DFT results

| Formula | Symmetry | Method | Logarithmic volume derivative of the magnetic moment | Hydrostatic bulk modulus [GPa] |
|---|---|---|---|---|
| CoZr$_2$Ge | P2$_1$/m | r²SCAN | 4.02 | 130 |
| Cu$_2$Ir$_3$ | R-3m | r²SCAN | 3.68 | 274 |